RPBE+D4 run on Ru diffusion in Cu (bulk) (remark: the same calculation in r2SCAN missed its lab check) finished: ΔE_sub of Ru relative to the most stable Ru state there = 0.00 eV, energy of substitutional Ru paired with an Cu-site vacancy, relative to the lowest-energy Ru state there = 1.68 eV